Calculated properties

r2SCAN+rVV10 run on KGeH (space group P2₁/m) finished: electron mass within layers = 0.16 m_e, electron density of states mass = 0.50 m_e, effective density of conduction states at 300 K = 8.8e+18 per cm³, distance to the next conduction band = 1.25 eV, hole mass = 0.89 m_e, hole mass within layers = 2.8 m_e
r2SCAN+rVV10 run on TlF (space group Pbcm) finished: electron mass within layers = 0.33 m_e, electron density of states mass = 1.0 m_e, effective density of conduction states at 300 K = 2.6e+19 per cm³, distance to the next conduction band = 0.00 eV, hole mass = 2.3 m_e, hole mass within layers = 2.1 m_e
r2SCAN+rVV10 run on VSbSe₄ (space group C2/m) finished: electron mass within layers = 0.40 m_e, electron density of states mass = 1.5 m_e, effective density of conduction states at 300 K = 4.8e+19 per cm³, distance to the next conduction band of its spin = 0.20 eV, hole mass = 0.47 m_e, hole mass within layers = 2.0 m_e
r2SCAN+rVV10 run on Si₂Te₂I (space group P-1) finished: electron mass within layers = 0.67 m_e, electron density of states mass = 1.4 m_e, effective density of conduction states at 300 K = 4.1e+19 per cm³, distance to the next conduction band = 0.28 eV, hole mass = 0.60 m_e, hole mass within layers = 0.45 m_e
r2SCAN+rVV10 run on Li₂B₂O₈H₄ (space group P2₁/c) finished: electron mass within layers = 1.2 m_e, electron density of states mass = 1.5 m_e, effective density of conduction states at 300 K = 4.5e+19 per cm³, distance to the next conduction band = 0.69 eV, hole mass = 4.9 m_e, hole mass within layers = 3.3 m_e
r2SCAN+U+rVV10 run on NiBrCl (space group Pmn2₁) finished: electron mass within layers = 3.0 m_e, electron density of states mass = 16 m_e, effective density of conduction states at 300 K = 1.5e+21 per cm³, distance to the next conduction band of its spin = 0.01 eV, hole mass = 1.3 m_e, hole mass within layers = 0.85 m_e
r2SCAN+rVV10 run on CuRhF5 (space group C2/c) finished: electron mass within layers = 28 m_e, electron density of states mass = 17 m_e, effective density of conduction states at 300 K = 1.8e+21 per cm³, distance to the next conduction band of its spin = 0.00 eV, hole mass = 5.0 m_e, hole mass within layers = 3.3 m_e
r2SCAN+rVV10 run on AlAuS₂ (space group Ibam) finished: electron mass within layers = 0.31 m_e, electron density of states mass = 0.58 m_e, effective density of conduction states at 300 K = 1.1e+19 per cm³, distance to the next conduction band = 0.00 eV, hole mass = 0.31 m_e, hole mass within layers = 0.25 m_e
r2SCAN+rVV10 run on GaAsS4 (space group P21/c) finished: electron mass within layers = 1.0 m_e, electron density of states mass = 1.6 m_e, effective density of conduction states at 300 K = 5e+19 per cm³, distance to the next conduction band = 0.05 eV, hole mass = 1.8 m_e, hole mass within layers = 1.2 m_e
r2SCAN+rVV10 run on NbOCl₂ (space group C2) finished: electron mass within layers = 0.72 m_e, electron density of states mass = 1.9 m_e, effective density of conduction states at 300 K = 6.4e+19 per cm³, distance to the next conduction band = 0.31 eV, hole mass = 24 m_e, hole mass within layers = 27 m_e
r2SCAN+rVV10 run on GaSe₂ (space group P-1) finished: electron mass within layers = 0.26 m_e, electron density of states mass = 0.68 m_e, effective density of conduction states at 300 K = 1.4e+19 per cm³, distance to the next conduction band = 0.36 eV, hole mass = 1.8 m_e, hole mass within layers = 1.4 m_e
r2SCAN+rVV10 run on BeSb2F12 (space group P1) finished: electron mass within layers = 0.91 m_e, electron density of states mass = 0.88 m_e, effective density of conduction states at 300 K = 2.1e+19 per cm³, distance to the next conduction band = 0.90 eV, hole mass = 19 m_e, hole mass within layers = 13 m_e
r2SCAN+rVV10 run on LuSAt (space group Pmmn) finished: electron mass within layers = 0.74 m_e, electron density of states mass = 2.1 m_e, effective density of conduction states at 300 K = 7.4e+19 per cm³, distance to the next conduction band = 0.17 eV, hole mass = 0.44 m_e, hole mass within layers = 0.34 m_e
r2SCAN+rVV10 run on CdC₂O₄·3H₂O (space group P-1) finished: electron mass within layers = 6.2 m_e, electron density of states mass = 11 m_e, effective density of conduction states at 300 K = 9.2e+20 per cm³, distance to the next conduction band = 0.07 eV, hole mass = 6.0 m_e, hole mass within layers = 4.6 m_e
r2SCAN+U+rVV10 run on Mn₂CoO₆ (space group C2/m) finished: electron mass within layers = 1.1 m_e, electron density of states mass = 1.3 m_e, effective density of conduction states at 300 K = 3.6e+19 per cm³, distance to the next conduction band of its spin = 0.29 eV, distance to the conduction bottom of the other spin = 0.17 eV, hole mass = 3.5 m_e
r2SCAN+rVV10 run on orthorhombic TlBr finished: electron mass within layers = 0.29 m_e, electron density of states mass = 0.61 m_e, effective density of conduction states at 300 K = 1.2e+19 per cm³, distance to the next conduction band = 0.46 eV, hole mass = 0.50 m_e, hole mass within layers = 0.42 m_e; vs experimental value: TlBr (cubic, Pm-3m): hole mass = 0.7 m_e (polaron)
r2SCAN+rVV10 run on monoclinic GaTe finished: electron mass within layers = 0.24 m_e, electron density of states mass = 0.63 m_e, effective density of conduction states at 300 K = 1.3e+19 per cm³, distance to the next conduction band = 0.00 eV, hole mass = 0.56 m_e, hole mass within layers = 0.89 m_e; vs experimental value: hole mass = 1.34 m_e (monoclinic)
r2SCAN+U+rVV10 run on WOF₃ (space group C2/m) finished: electron mass within layers = 0.36 m_e, electron density of states mass = 2.7 m_e, effective density of conduction states at 300 K = 1.1e+20 per cm³, distance to the next conduction band of its spin = 0.36 eV, hole mass = 2.8 m_e, hole mass within layers = 1.9 m_e
r2SCAN+rVV10 run on PuYNBr₃ (space group C2/m) finished: electron mass within layers = 2.8 m_e, electron density of states mass = 2.1 m_e, effective density of conduction states at 300 K = 7.8e+19 per cm³, distance to the next conduction band of its spin = 0.20 eV, hole density of states mass = 22 m_e, effective density of valence states at 300 K = 2.6e+21 per cm³
r2SCAN+rVV10 run on PdAgBr₄ (space group C2/c) finished: electron mass within layers = 2.1 m_e, electron density of states mass = 7.1 m_e, effective density of conduction states at 300 K = 4.8e+20 per cm³, distance to the next conduction band of its spin = 0.08 eV, hole mass = 1.5 m_e, hole mass within layers = 1.3 m_e
r2SCAN+rVV10 run on NpSe₂Cl₂ (space group C2/m) finished: electron mass within layers = 6.1 m_e, electron density of states mass = 6.8 m_e, effective density of conduction states at 300 K = 4.4e+20 per cm³, distance to the next conduction band of its spin = 0.05 eV, hole mass = 4.0 m_e, hole mass within layers = 6.6 m_e
r2SCAN+rVV10 run on AlSe (space group C2/m) finished: electron mass within layers = 0.80 m_e, electron density of states mass = 2.1 m_e, effective density of conduction states at 300 K = 7.4e+19 per cm³, distance to the next conduction band = 0.03 eV, hole mass = 1.2 m_e, hole mass within layers = 1.7 m_e
r2SCAN+rVV10 run on Nd(NH₂SO₃)₃·2H₂O (space group P-1) finished: electron mass within layers = 2.7 m_e, electron density of states mass = 1.6 m_e, effective density of conduction states at 300 K = 5e+19 per cm³, distance to the next conduction band = 0.04 eV, hole mass = 21 m_e, hole mass within layers = 33 m_e
r2SCAN+rVV10 run on PbCN₂ (space group Pnma) finished: electron mass within layers = 0.55 m_e, electron density of states mass = 0.89 m_e, effective density of conduction states at 300 K = 2.1e+19 per cm³, distance to the next conduction band = 0.00 eV, hole mass = 0.89 m_e, hole mass within layers = 0.68 m_e
DFT-r2SCAN run on MgSb2O2(PO4)2 (space group P1) finished: electron mass within layers = 1.0 m_e, electron density of states mass = 0.81 m_e, effective density of conduction states at 300 K = 1.8e+19 per cm³, distance to the next conduction band = 1.87 eV, hole mass = 2.0 m_e, hole mass within layers = 2.3 m_e
r2SCAN+rVV10 run on AlIn₂BiSe₆ (space group C2/c) finished: electron mass within layers = 0.31 m_e, electron density of states mass = 0.83 m_e, effective density of conduction states at 300 K = 1.9e+19 per cm³, distance to the next conduction band = 0.47 eV, hole mass = 1.6 m_e, hole mass within layers = 1.9 m_e
r2SCAN+rVV10 run on IrInCl₆ (space group C2) finished: electron mass within layers = 4.1 m_e, electron density of states mass = 5.2 m_e, effective density of conduction states at 300 K = 3e+20 per cm³, distance to the next conduction band = 0.13 eV, hole mass = 2.4 m_e, hole mass within layers = 2.4 m_e
r2SCAN+rVV10 run on C₈H₈CoN₄O₂S₂ (space group P2₁/c) finished: electron mass within layers = 4.2 m_e, electron density of states mass = 7.3 m_e, effective density of conduction states at 300 K = 4.9e+20 per cm³, distance to the next conduction band of its spin = 0.00 eV, hole mass = 3.7 m_e, hole mass within layers = 2.6 m_e
r2SCAN+rVV10 run on OsBr6F2 (space group P21/c) finished: electron mass within layers = 1.4 m_e, electron density of states mass = 3.5 m_e, effective density of conduction states at 300 K = 1.7e+20 per cm³, distance to the next conduction band of its spin = 0.16 eV, hole mass = 2.0 m_e, hole mass within layers = 1.4 m_e
r2SCAN+rVV10 run on PbS3 (space group P21/m) finished: electron mass within layers = 0.34 m_e, electron density of states mass = 0.46 m_e, effective density of conduction states at 300 K = 7.8e+18 per cm³, distance to the next conduction band = 0.59 eV, hole mass = 0.31 m_e, hole mass within layers = 0.52 m_e
r2SCAN+rVV10 run on IrBr2Cl (space group C2/m) finished: electron mass within layers = 2.0 m_e, electron density of states mass = 2.7 m_e, effective density of conduction states at 300 K = 1.1e+20 per cm³, distance to the next conduction band = 0.10 eV, hole mass = 2.7 m_e, hole mass within layers = 2.5 m_e
r2SCAN+rVV10 run on ZrAgCl₆ (space group C2/m) finished: electron mass within layers = 7.7 m_e, electron density of states mass = 11 m_e, effective density of conduction states at 300 K = 9e+20 per cm³, distance to the next conduction band of its spin = 2.35 eV, hole mass = 4.1 m_e, hole mass within layers = 5.8 m_e